Within SevenNet-l3i5 (machine-learned potential), MgTi₂O₄ [Cmcm, No. 63] is found to have a bulk modulus of 177 GPa.

A (110)-oriented surface of YAlC [Cmcm, No. 63] (9.7 Å film) was studied in HSE06 hybrid DFT, where its work function equals 3.2 eV.

A (100)-oriented surface of La₅NiTe₂ [Pbam, No. 55] (8.1 Å film) was studied in HISS, where its density of states within about 0.2 eV of the Fermi level equals 1.053 states/eV per atom.

Co substituting for Zn in Hf4ZnGaN2 [P-6m2] (1 in 4) was studied in HSE06 hybrid DFT (remark: doubtful), where its substitution energy equals 1.7 eV.

ScTaC₂ [Pmmn, No. 59] was studied in GGA-PBEsol, where its density of states within about 0.4 eV of the Fermi level equals 0.158 states/eV per atom.

Within r2SCAN meta-GGA, a neutral native iridium interstitial (Irᵢ) in SrIrIn₂Ga₂ [Pmma, No. 51] (24-atom cell, from the pure elements) is found to have a defect formation energy of 0.4 eV.

An erbium dopant on an yttrium site (Er_Y) in Y₂C₃N₆ [C2/m, No. 12] (25% Er) was studied in GGA-PBEsol, where its lattice constant a equals 14.11 Å, its lattice constant b equals 3.741 Å, its lattice constant c equals 5.211 Å, its mean distance from the doped site to its 7 nearest neighbours equals 2.402 Å and its change in volume per atom equals -0.297 %.

V₂CoRu [P4/mmm, No. 123] was studied in r2SCAN meta-GGA, where its density of states within about 0.4 eV of the Fermi level equals 0.792 states/eV per atom, its spin polarisation near the Fermi level equals 56.53 % and its largest spin moment on one atom equals 1.544 μB.

A (110)-oriented surface of PtNi₄ [I4/m, No. 87] (8.0 Å film) was studied in HISS, where its density of states within about 0.2 eV of the Fermi level equals 0.234 states/eV per atom, its spin polarisation near the Fermi level equals -7.32 % and its largest spin moment on one atom equals 1.045 μB.

Within HSE06 hybrid DFT, a potassium dopant on a cesium site (K_Cs) (next to 1 Bi, 4 Cs, 3 Rb and 3 Sb) in Cs₄Rb₂SbBi [P-6m2, No. 187] (1 in 16) is found to have a computed widest gap near the Fermi level of 0.448 eV and a computed gap between filled and empty levels of 0.448 eV.

The neutral carbon interstitial (Cᵢ) in CaBi [P4/mmm, No. 123] (32-atom cell) was studied in r2SCAN meta-GGA (remark: doubtful), where its density of states within about 0.4 eV of the Fermi level equals 0.352 states/eV per atom.

Ru₃Ge [P6₃/mmc, No. 194] was studied in PET-OMAD-S (machine-learned potential), where its energy of formation equals 0.1 eV/atom.

Within r2SCAN meta-GGA, a (001)-oriented surface of Ti₅VRh₆ [Immm, No. 71] (18.1 Å film) is found to have a work function of 4.3 eV.

A (101)-oriented surface of Mn₃B₂ [P4/mbm, No. 127] (5.1 Å film) was studied in HISS, where its computed band gap equals 0.0 eV.

MgAl₂Se₂S₂ [C2, No. 5] was studied in HSE06 hybrid DFT, where its mean distance from Se to its 3 nearest neighbours equals 2.458 Å and its mean distance from S to its 3 nearest neighbours equals 2.329 Å.

Within GGA-PBEsol, a nickel dopant on a copper site (Ni_Cu) in Ag₇Cu₂ [R-3, No. 148] (1 in 8) is found to have a density of states within about 0.4 eV of the Fermi level of 0.292 states/eV per atom.

SrCu₃O₄ [Cmmm, No. 65] was studied in r2SCAN meta-GGA, where its lattice constant a equals 5.468 Å, its lattice constant b equals 10.92 Å, its lattice constant c equals 3.558 Å, its density equals 5.351 g/cm³, its mean distance to the nearest neighbour equals 2.013 Å and its mean distance from Sr to its 8 nearest neighbours equals 2.639 Å.

A neutral native gallium interstitial (Gaᵢ) in LaIr₂GaGe [P4/nmm, No. 129] (30-atom cell) was studied in BLYP, where its density of states within about 0.4 eV of the Fermi level equals 0.469 states/eV per atom.

An arsenic dopant on a selenium site (As_Se) (site 2 of 2) in Ca₅MnSe₆ [C2/m, No. 12] (1 in 18) was studied in DFT-LDA, where its net spin moment of the cell equals 14 μB and its largest spin moment on one atom equals 4.733 μB.

Within rev-vdW-DF2, a (101)-oriented surface of VMoRu [P4/nmm, No. 129] (11.5 Å film) is found to have a work function of 4.3 eV.

A (100)-oriented surface of BaPt₂Zn₂ [I4/mmm, No. 139] (4.3 Å film) was studied in GGA-PBEsol, where its surface energy equals 1.0 J/m2.

Within r2SCAN meta-GGA, a (110)-oriented surface of Ba₂MgSO₆ [Fm-3m, No. 225] (11.0 Å film) is found to have a mean distance to the nearest neighbour of 1.944 Å, a distance between the film's outermost nuclei of 10.50 Å and a shortest distance between two atoms of 1.529 Å.

Within GGA-PBEsol, a manganese dopant on a rhodium site (Mn_Rh) in CsCl-type RhIn (1 in 16) is found to have a density of states within about 0.4 eV of the Fermi level of 0.480 states/eV per atom.

RhCo₄ [P-6m2, No. 187] was studied in WC (remark: doubtful: it includes the strain energy of another functional's geometry), where its energy of formation equals 0.1 eV/atom.